{"compound": "Sr3La2O5Te", "space_group": "P4/mmm", "method": "evGW0@PBEsol", "calculated band gap [eV]": 2.0}
{"compound": "wurtzite CdSe", "space_group": "P6_3mc", "system": "(10-10)-plane biaxial strain: -0.5%", "method": "r²SCAN", "remark": "without LO-TO splitting", "highest zone-center phonon frequency [cm-1]": 186}
{"compound": "ScTaAg8", "space_group": "P4/m", "method": "OFR2", "density of states within about 0.2 eV of the Fermi level [states/eV per atom]": 0.330}
{"compound": "21R-SiC", "space_group": "R3m", "system": "+2.4% [1-100] uniaxial strain", "measured": "unstrained SiC (3C, F-43m): smallest direct gap = 6.0 eV (298 K)", "method": "GFN1-xTB (tight binding)", "calculated smallest direct gap [eV]": 2.918}
{"compound": "Ti3Al5", "space_group": "Cmmm", "method": "r²SCAN", "formation energy [eV/atom]": -0.4}
{"compound": "Zr3C2", "space_group": "P-3m1", "method": "r²SCAN", "lowest optical phonon at the zone centre (negative if imaginary) [cm⁻¹]": 119.9}
{"compound": "YMgRh2Ge2", "space_group": "P-3m1", "method": "r²SCAN", "volume [Å³/atom]": 17}
{"compound": "NaYSeTe", "space_group": "I2_12_12_1", "system": "(001)-plane biaxial strain: -0.8%", "method": "r²SCAN", "remark": "without LO-TO splitting", "highest zone-center phonon frequency [cm-1]": 227}